First-principles data

1. hexagonal VSi2 [P6222], V randomly substituted for Si, 3.2 per 100 lattice sites, or 5% of the Si sites: PBEsol typical d_NN(V–V) 3.05 Å, typical d_NN(V→Si) 2.48 Å, typical d_NN(Si–Si) 2.47 Å